Relaxed structures from a DFT study of Pt on Ge's site at the 90° Shockley partial in Ge (Fd-3m)

They can include metastable forms and reference structures, such as a clean host or a free molecule. Learned potentials proposed many of the starting structures, and made any amorphous part.

The defect in the dipole's cell (Ge575Pt, charge -2), relaxed in r2SCAN:
576
Lattice="19.6782 -19.7375 0.0104 21.9969 19.7375 -0.0297 0 0 16.0607" pbc="T T T"
Ge 20.494 -16.857 0.016
Ge 22.776 -16.017 0.014
Ge 15.71 -13.598 0.009
Ge 22.69 -13.557 0.01
Ge 18.029 -12.753 0.012
Ge 24.97 -12.687 0.006
Ge 11.002 -10.309 0.018
Ge 18.013 -10.283 0.009
Ge 24.953 -10.242 0.002
Ge 20.337 -9.455 0.006
Ge 20.38 -6.99 0.006
Ge 15.732 -6.164 0.001
Ge 22.708 -6.16 0
Ge 29.596 -6.155 0.013
Ge 8.611 -6.144 0.01
Ge 36.348 -3.841 0.003
Ge 8.529 -3.667 -0.001
Ge 15.839 -3.694 0.002
Ge 22.828 -3.697 -0.001
Ge 29.678 -3.702 0.017
Ge 3.828 -2.873 0.022
Ge 18.213 -2.882 0
Ge 18.53 -0.429 0.006
Ge 1.126 0.413 0.034
Ge 7.668 2.92 -0.005
Ge 21.152 2.866 -0.001
Ge 14.353 3.019 0.015
Ge 30.575 3.641 0.026
Ge 23.498 3.699 -0.003
Ge 37.768 3.666 -0.008
Ge 16.657 3.763 0.001
Ge 30.614 6.123 0.034
Ge 16.717 6.2 0.004
Ge 23.607 6.161 -0.003
Ge 32.977 6.922 -0.011
Ge 19.025 7 -0.003
Ge 25.949 6.976 0
Ge 19.048 9.447 0.001
Ge 25.979 9.445 -0.002
Ge 14.455 10.265 0.019
Ge 21.35 10.279 -0.007
Ge 28.311 10.268 0.01
Ge 14.43 12.698 0.047
Ge 21.315 12.736 -0.008
Ge 28.286 12.744 -0.004
Ge 16.732 13.477 -0.002
Ge 23.619 13.565 -0.01
Ge 23.523 16.026 -0.011
Ge 18.903 16.827 -0.01
Ge 31.969 -2.848 0.149
Ge 3.492 -0.41 0.085
Ge 7.949 0.451 0.072
Ge 13.923 0.64 0.274
Ge 32.622 -0.47 0.651
Ge 11.603 0.65 1.305
Ge 34.839 -0.646 1.805
Ge 11.038 3.002 1.841
Ge 12.198 -6.086 1.943
Ge 12.236 -3.58 1.875
Ge 24.361 0.406 1.928
Ge 8.713 7.076 1.936
Ge 17.025 -16.865 2.014
Ge 19.32 -16.022 2.023
Ge 19.222 -13.564 2.016
Ge 26.121 -13.522 1.998
Ge 14.487 -12.812 2.016
Ge 21.526 -12.734 2.014
Ge 14.495 -10.312 2.01
Ge 21.501 -10.275 2.01
Ge 28.379 -10.239 1.98
Ge 16.834 -9.471 2.019
Ge 30.692 -9.48 1.999
Ge 9.834 -9.439 2.026
Ge 23.805 -9.435 2.01
Ge 30.693 -7.06 2.002
Ge 16.877 -6.99 2.021
Ge 23.844 -6.982 2.008
Ge 9.843 -6.929 2.014
Ge 19.224 -6.173 2.015
Ge 26.154 -6.157 1.998
Ge 5.032 -3.682 2.035
Ge 19.339 -3.704 2.017
Ge 26.262 -3.703 1.998
Ge 35.249 -3.037 2.024
Ge 21.691 -2.875 2.003
Ge 28.576 -2.894 2.026
Ge 7.356 -2.824 2.045
Ge 14.682 -2.819 1.986
Ge 21.984 -0.421 1.985
Ge 28.86 -0.432 1.95
Ge 17.494 0.42 2.035
Ge 39.363 0.409 1.984
Ge 4.258 2.889 2.016
Ge 17.716 2.877 2.013
Ge 24.65 2.862 1.998
Ge 34.141 3.496 1.986
Ge 27.036 3.649 1.994
Ge 20.038 3.7 2.008
Ge 6.503 3.772 1.98
Ge 13.267 3.899 1.996
Ge 34.144 6.025 1.989
Ge 27.121 6.133 2.001
Ge 20.144 6.156 2.005
Ge 13.294 6.305 2.008
Ge 15.604 7.036 2.011
Ge 22.463 6.992 2.003
Ge 29.494 9.447 2.026
Ge 15.608 9.464 2.021
Ge 22.498 9.454 2.004
Ge 17.908 10.264 2.013
Ge 24.818 10.283 2.002
Ge 17.873 12.702 2.016
Ge 24.794 12.75 2.001
Ge 20.154 13.552 2.003
Ge 27.114 13.587 2.004
Ge 20.058 16.002 1.997
Ge 22.333 16.847 1.996
Ge 22.013 19.309 2.004
Ge 32.977 -6.252 2.092
Ge 32.963 -3.823 2.139
Ge 15.179 -0.387 2.083
Ge 4.668 0.438 2.091
Ge 31.671 2.76 2.083
Ge 29.475 6.953 2.05
Ge 7.082 -0.353 2.198
Ge 31.166 0.333 2.422
Ge 11.741 -0.357 3.609
Ge 11.133 -2.766 3.91
Ge 35.815 0.347 3.855
Ge 27.689 0.38 3.925
Ge 9.882 3.859 3.862
Ge 9.869 6.282 3.92
Ge 20.501 -16.851 4.032
Ge 22.781 -16.01 4.033
Ge 15.718 -13.592 4.02
Ge 22.683 -13.558 4.023
Ge 18.038 -12.756 4.023
Ge 24.972 -12.724 4.016
Ge 11.002 -10.312 4.028
Ge 18.019 -10.288 4.021
Ge 24.94 -10.28 4.013
Ge 20.341 -9.462 4.019
Ge 27.232 -9.457 3.995
Ge 13.331 -9.437 4.009
Ge 20.382 -6.999 4.017
Ge 27.243 -7.028 4.006
Ge 13.352 -6.93 3.986
Ge 29.553 -6.29 4.007
Ge 22.703 -6.164 4.014
Ge 8.683 -6.054 4.032
Ge 15.715 -6.135 4.026
Ge 29.586 -3.883 4.018
Ge 36.349 -3.792 4.05
Ge 15.794 -3.652 4.033
Ge 22.816 -3.706 4.008
Ge 8.671 -3.532 4.025
Ge 3.801 -2.881 4.033
Ge 18.191 -2.867 4.026
Ge 25.14 -2.879 4.001
Ge 3.472 -0.418 4.039
Ge 25.37 -0.421 3.979
Ge 38.208 -0.438 3.959
Ge 1.144 0.424 4.015
Ge 20.877 0.411 4.026
Ge 28.164 2.817 4.032
Ge 35.476 2.815 3.973
Ge 14.289 2.908 3.98
Ge 21.159 2.866 4.013
Ge 7.616 3.019 4.015
Ge 16.602 3.708 4.015
Ge 23.504 3.698 4.002
Ge 37.797 3.675 3.988
Ge 16.695 6.162 4.016
Ge 23.616 6.166 4.005
Ge 32.992 6.914 4.007
Ge 19.008 6.973 4.013
Ge 25.959 6.986 4.001
Ge 12.157 7.077 4.013
Ge 19.039 9.422 4.014
Ge 12.152 9.497 4.018
Ge 25.997 9.466 4.005
Ge 14.466 10.251 4.036
Ge 21.339 10.267 4.012
Ge 28.331 10.316 4.019
Ge 21.307 12.725 4.01
Ge 28.332 12.807 4.01
Ge 16.729 13.508 4.032
Ge 23.608 13.556 4.007
Ge 23.506 16.014 4.002
Ge 18.91 16.843 4.006
Ge 18.504 -0.413 4.082
Ge 14.036 0.445 4.063
Ge 30.609 3.577 4.132
Ge 30.633 6.084 4.079
Ge 14.45 12.674 4.064
Ge 31.816 -2.983 4.172
Ge 8.048 0.63 4.301
Ge 31.23 -0.634 4.727
Ge 10.358 0.642 5.342
Ge 28.918 -0.632 5.763
Ge 10.917 2.985 5.87
Ge 17.006 -16.869 6.038
Ge 19.309 -16.032 6.04
Ge 19.215 -13.571 6.037
Ge 26.117 -13.507 6.039
Ge 14.544 -12.752 6.03
Ge 21.52 -12.744 6.034
Ge 14.523 -10.272 6.015
Ge 21.49 -10.286 6.031
Ge 28.385 -10.253 5.999
Ge 16.856 -9.453 6.027
Ge 23.794 -9.456 6.021
Ge 30.685 -9.453 6.034
Ge 9.835 -9.448 6.038
Ge 16.893 -6.982 6.023
Ge 23.821 -7.008 6.023
Ge 30.684 -7.032 6.04
Ge 9.844 -6.941 6.035
Ge 19.235 -6.17 6.024
Ge 26.127 -6.199 6.015
Ge 12.193 -6.095 6.011
Ge 26.192 -3.763 6.017
Ge 5.014 -3.7 6.031
Ge 19.35 -3.708 6.022
Ge 12.224 -3.591 5.985
Ge 28.494 -3.014 6.001
Ge 21.699 -2.876 6.019
Ge 35.181 -2.928 6.026
Ge 7.319 -2.819 6.022
Ge 34.916 -0.454 5.958
Ge 21.987 -0.423 6.027
Ge 24.317 0.423 6.002
Ge 39.366 0.408 5.963
Ge 4.262 2.902 6.031
Ge 17.699 2.87 6.027
Ge 24.63 2.877 6.017
Ge 13.228 3.744 5.997
Ge 20.031 3.688 6.017
Ge 27.002 3.689 6.012
Ge 34.31 3.653 6.025
Ge 6.512 3.795 6.044
Ge 20.141 6.148 6.018
Ge 34.221 6.131 6.015
Ge 13.263 6.191 6.005
Ge 27.103 6.16 6.017
Ge 15.572 6.987 6.024
Ge 22.462 6.982 6.014
Ge 29.456 6.975 6.047
Ge 8.727 7.052 5.955
Ge 15.594 9.426 6.038
Ge 22.496 9.445 6.016
Ge 29.489 9.462 6.028
Ge 17.899 10.236 6.021
Ge 24.816 10.27 6.014
Ge 17.876 12.676 6.02
Ge 24.788 12.737 6.011
Ge 20.152 13.552 6.016
Ge 27.103 13.575 6.014
Ge 20.066 16.011 6.014
Ge 22.345 16.852 6.013
Ge 22.047 19.32 5.996
Ge 32.985 -6.262 6.08
Ge 32.958 -3.84 6.131
Ge 14.638 -2.818 6.067
Ge 6.802 -0.381 6.131
Ge 4.497 0.434 6.072
Ge 17.326 0.425 6.095
Ge 31.982 2.798 6.129
Ge 14.898 -0.349 6.203
Ge 32.633 0.383 6.418
Ge 10.228 -0.389 7.62
Ge 27.916 0.353 7.842
Ge 10.854 -2.803 7.917
Ge 9.884 3.845 7.912
Ge 22.775 -16.017 8.048
Ge 15.722 -13.576 8.048
Ge 22.688 -13.559 8.042
Ge 18.041 -12.744 8.047
Ge 24.967 -12.69 8.038
Ge 11.004 -10.306 8.049
Ge 18.017 -10.276 8.042
Ge 24.947 -10.247 8.033
Ge 13.341 -9.462 8.027
Ge 20.34 -9.453 8.039
Ge 27.249 -9.427 8.007
Ge 13.378 -6.972 8.002
Ge 20.378 -6.989 8.038
Ge 27.276 -6.986 8.022
Ge 15.733 -6.164 8.034
Ge 22.703 -6.162 8.033
Ge 29.584 -6.183 8.045
Ge 8.612 -6.144 8.041
Ge 36.332 -3.803 8.009
Ge 8.53 -3.667 8.03
Ge 15.84 -3.693 8.034
Ge 22.815 -3.7 8.033
Ge 29.622 -3.736 8.049
Ge 18.214 -2.882 8.032
Ge 25.146 -2.872 8.023
Ge 18.529 -0.429 8.04
Ge 25.506 -0.424 7.952
Ge 38.339 -0.439 7.998
Ge 20.867 0.411 8.021
Ge 36.03 0.367 7.953
Ge 28.197 2.821 7.981
Ge 35.506 2.807 8.046
Ge 7.668 2.921 8.026
Ge 21.148 2.864 8.028
Ge 14.353 3.019 8.046
Ge 23.491 3.699 8.024
Ge 37.811 3.693 8.035
Ge 16.655 3.763 8.032
Ge 30.635 6.099 8.035
Ge 16.717 6.199 8.035
Ge 23.604 6.162 8.026
Ge 9.861 6.268 7.965
Ge 32.992 6.924 8.024
Ge 12.16 7.042 8.007
Ge 19.026 6.994 8.026
Ge 25.944 6.979 8.026
Ge 19.05 9.439 8.029
Ge 25.978 9.448 8.025
Ge 12.158 9.464 8.015
Ge 14.462 10.251 8.046
Ge 21.35 10.279 8.023
Ge 28.309 10.274 8.035
Ge 21.317 12.736 8.023
Ge 28.285 12.749 8.024
Ge 16.728 13.5 8.013
Ge 23.62 13.566 8.021
Ge 23.526 16.027 8.022
Ge 18.901 16.831 8.017
Ge 20.492 -16.856 8.053
Ge 3.83 -2.87 8.055
Ge 3.494 -0.407 8.121
Ge 1.129 0.416 8.076
Ge 7.949 0.452 8.104
Ge 30.612 3.6 8.057
Ge 14.44 12.681 8.076
Ge 31.938 -2.988 8.178
Ge 13.925 0.64 8.305
Ge 32.499 -0.641 8.68
Ge 11.604 0.649 9.336
Ge 34.786 -0.641 9.788
Ge 12.237 -3.58 9.906
Ge 11.038 3.002 9.872
Ge 26.121 -13.522 10.03
Ge 21.525 -12.735 10.048
Ge 14.495 -10.312 10.045
Ge 21.5 -10.276 10.043
Ge 28.377 -10.241 10.012
Ge 30.69 -9.484 10.031
Ge 23.804 -9.436 10.043
Ge 30.689 -7.065 10.039
Ge 23.841 -6.984 10.04
Ge 9.844 -6.931 10.044
Ge 19.223 -6.173 10.049
Ge 26.152 -6.159 10.031
Ge 12.198 -6.087 9.975
Ge 26.255 -3.706 10.032
Ge 35.231 -3.035 10.035
Ge 21.689 -2.876 10.042
Ge 14.682 -2.82 10.018
Ge 21.981 -0.421 10.026
Ge 28.794 -0.435 9.963
Ge 24.355 0.406 9.978
Ge 39.348 0.405 10.04
Ge 4.258 2.889 10.049
Ge 17.716 2.878 10.044
Ge 24.648 2.863 10.017
Ge 34.147 3.501 10.049
Ge 20.038 3.698 10.039
Ge 27.033 3.652 10.011
Ge 6.503 3.772 10.012
Ge 13.267 3.899 10.027
Ge 34.144 6.029 10.033
Ge 27.119 6.134 10.02
Ge 20.144 6.155 10.036
Ge 13.294 6.305 10.04
Ge 15.605 7.035 10.043
Ge 22.463 6.991 10.033
Ge 8.712 7.074 9.967
Ge 29.496 9.439 10.037
Ge 22.498 9.454 10.033
Ge 17.908 10.263 10.032
Ge 24.819 10.282 10.032
Ge 17.873 12.701 10.028
Ge 24.794 12.749 10.032
Ge 20.153 13.552 10.031
Ge 27.114 13.587 10.034
Ge 20.055 16.004 10.026
Ge 22.331 16.847 10.025
Ge 22.005 19.309 10.041
Ge 17.022 -16.868 10.068
Ge 19.318 -16.024 10.062
Ge 19.22 -13.565 10.054
Ge 14.488 -12.812 10.056
Ge 16.834 -9.472 10.052
Ge 9.835 -9.442 10.058
Ge 16.877 -6.99 10.054
Ge 32.983 -6.29 10.12
Ge 5.033 -3.683 10.067
Ge 19.337 -3.705 10.052
Ge 28.569 -2.898 10.068
Ge 7.357 -2.825 10.075
Ge 15.18 -0.387 10.115
Ge 4.671 0.438 10.124
Ge 17.495 0.42 10.069
Ge 31.667 2.788 10.141
Ge 29.477 6.941 10.057
Ge 15.609 9.463 10.055
Ge 32.97 -3.874 10.183
Ge 7.085 -0.353 10.229
Ge 31.08 0.374 10.344
Ge 11.741 -0.357 11.64
Ge 11.132 -2.766 11.941
Ge 9.882 3.858 11.893
Ge 24.974 -12.72 12.048
Ge 24.945 -10.273 12.045
Ge 13.326 -9.442 12.043
Ge 27.238 -9.445 12.027
Ge 20.382 -7.002 12.05
Ge 27.257 -7.013 12.037
Ge 13.35 -6.934 12.018
Ge 29.566 -6.26 12.041
Ge 22.704 -6.164 12.047
Ge 22.822 -3.706 12.044
Ge 25.149 -2.876 12.04
Ge 25.399 -0.42 12.02
Ge 38.137 -0.448 11.989
Ge 35.687 0.277 11.953
Ge 1.144 0.422 12.047
Ge 27.727 0.387 11.989
Ge 28.15 2.835 12.046
Ge 14.29 2.908 12.011
Ge 21.163 2.867 12.043
Ge 7.617 3.018 12.046
Ge 37.754 3.643 12.033
Ge 16.603 3.71 12.047
Ge 23.51 3.697 12.031
Ge 16.695 6.163 12.049
Ge 23.619 6.165 12.035
Ge 9.869 6.281 11.951
Ge 19.007 6.976 12.041
Ge 25.963 6.982 12.03
Ge 12.156 7.076 12.044
Ge 19.037 9.426 12.04
Ge 12.151 9.495 12.05
Ge 25.998 9.462 12.033
Ge 21.339 10.267 12.041
Ge 28.335 10.304 12.041
Ge 21.305 12.724 12.039
Ge 28.334 12.798 12.035
Ge 16.73 13.491 12.042
Ge 23.607 13.554 12.037
Ge 23.503 16.011 12.032
Ge 18.905 16.842 12.032
Ge 20.502 -16.853 12.067
Ge 22.782 -16.008 12.065
Ge 15.699 -13.618 12.061
Ge 22.686 -13.556 12.056
Ge 18.022 -12.769 12.059
Ge 10.999 -10.319 12.061
Ge 18.012 -10.298 12.054
Ge 20.336 -9.466 12.051
Ge 8.682 -6.057 12.063
Ge 15.713 -6.137 12.059
Ge 29.631 -3.844 12.055
Ge 36.355 -3.818 12.055
Ge 15.793 -3.654 12.066
Ge 8.671 -3.534 12.055
Ge 3.798 -2.884 12.063
Ge 18.189 -2.867 12.06
Ge 3.472 -0.42 12.069
Ge 18.506 -0.413 12.117
Ge 14.036 0.445 12.094
Ge 20.88 0.411 12.066
Ge 35.423 2.761 12.052
Ge 30.615 6.094 12.091
Ge 32.979 6.905 12.05
Ge 14.464 10.251 12.072
Ge 14.446 12.673 12.109
Ge 31.866 -2.929 12.177
Ge 30.565 3.607 12.19
Ge 8.05 0.63 12.332
Ge 31.476 -0.5 12.621
Ge 10.359 0.642 13.373
Ge 29.095 -0.584 13.767
Ge 10.918 2.984 13.901
Ge 14.508 -10.298 14.047
Ge 28.385 -10.251 14.029
Ge 26.145 -6.177 14.045
Ge 12.191 -6.096 14.041
Ge 26.24 -3.735 14.046
Ge 12.223 -3.591 14.016
Ge 28.549 -2.954 14.035
Ge 34.753 -0.622 14.039
Ge 24.342 0.42 14.043
Ge 39.341 0.391 13.982
Ge 24.634 2.876 14.048
Ge 13.228 3.745 14.028
Ge 20.035 3.693 14.048
Ge 27.001 3.687 14.048
Ge 13.263 6.191 14.035
Ge 20.142 6.154 14.049
Ge 27.105 6.158 14.05
Ge 22.466 6.981 14.045
Ge 8.727 7.053 13.986
Ge 22.497 9.444 14.046
Ge 17.897 10.238 14.049
Ge 24.819 10.267 14.044
Ge 17.872 12.677 14.047
Ge 24.788 12.734 14.041
Ge 20.149 13.55 14.045
Ge 27.105 13.566 14.042
Ge 20.058 16.006 14.043
Ge 22.337 16.849 14.041
Ge 22.032 19.316 14.018
Ge 16.994 -16.883 14.069
Ge 19.298 -16.038 14.07
Ge 19.212 -13.577 14.067
Ge 26.119 -13.506 14.069
Ge 14.502 -12.788 14.062
Ge 21.518 -12.743 14.064
Ge 21.494 -10.284 14.061
Ge 16.843 -9.466 14.057
Ge 30.682 -9.45 14.063
Ge 9.832 -9.45 14.069
Ge 23.799 -9.448 14.052
Ge 16.888 -6.992 14.053
Ge 23.836 -6.997 14.054
Ge 30.683 -7.029 14.072
Ge 9.842 -6.943 14.066
Ge 19.232 -6.174 14.054
Ge 32.97 -6.234 14.115
Ge 5.014 -3.706 14.06
Ge 19.351 -3.711 14.053
Ge 35.234 -3.014 14.06
Ge 21.701 -2.876 14.051
Ge 7.317 -2.822 14.051
Ge 14.636 -2.818 14.098
Ge 22.003 -0.423 14.062
Ge 4.498 0.433 14.101
Ge 17.323 0.426 14.126
Ge 4.264 2.901 14.06
Ge 17.703 2.871 14.057
Ge 34.152 3.542 14.065
Ge 6.514 3.796 14.074
Ge 34.177 6.055 14.051
Ge 15.571 6.991 14.057
Ge 29.457 6.977 14.08
Ge 15.591 9.43 14.074
Ge 29.487 9.459 14.057
Ge 32.962 -3.808 14.172
Ge 6.802 -0.383 14.16
Ge 14.896 -0.349 14.233
Ge 31.77 2.64 14.176
Pt 32.631 0.419 14.461
Ge 10.228 -0.39 15.651
Ge 10.853 -2.803 15.947
Ge 35.993 0.312 15.943
Ge 28.008 0.357 15.86
Ge 9.884 3.846 15.942
Ge 27.254 -9.416 16.037
Ge 13.378 -6.974 16.031
Ge 25.164 -2.864 16.047
Ge 25.567 -0.42 15.982
Ge 38.319 -0.447 16.019
Ge 20.867 0.413 16.046
Ge 28.193 2.833 16.028
Ge 35.461 2.752 16.038
Ge 9.861 6.268 15.995
Ge 12.159 7.043 16.037
Ge 12.156 9.465 16.043
Ge 13.337 -9.464 16.055
Ge 27.29 -6.972 16.052
